DFT results

Within r2SCAN molecular dynamics, the recoil ejection of Mg from the surface of adsorbate-free MgO(100) (25° off-normal (outward) kick at a random open azimuth to the Mg with 5 Mg-O bonds to the surface, height 0.04 Å below the highest atom, 16.2 eV, one trajectory, 1.41 nm² cell, 0 K) is found to have an E<sub>kin</sub>,⊥ of the Mg atom at 5.62 fs of 12.34 eV, an E<sub>kin</sub>,⊥ of the Mg atom at 10.74 fs of 10.69 eV, an E<sub>kin</sub>,⊥ of the Mg atom at 16.34 fs of 8.54 eV, an E<sub>kin</sub>,⊥ of the Mg atom at 22.65 fs of 6.36 eV, an E<sub>kin</sub>,⊥ of the Mg atom at 29.8 fs of 4.69 eV and an E<sub>kin</sub>,⊥ of the Mg atom at 39.22 fs of 3.30 eV.